Calculated properties

compound, case, functional, remark, ⁷¹Ga quadrupolar coupling constant C_Q [MHz]
low-density amorphous structure of InGaZnO4 at 5.53 grams per cubic centimetre, "Ga atom (bonded to 5 O; 3.94 Å from the defect) at an O vacancy (charge 0; the missing O was bonded to 2 In and 1 Ga; nearest metals In at 1.5 Å, In at 2.0 Å, Ga at 2.9 Å, Ga at 3.2 Å and In at 3.2 Å)", LAK on r2SCAN geometries, such values missed their lab check; a learned potential made the glass, 22.9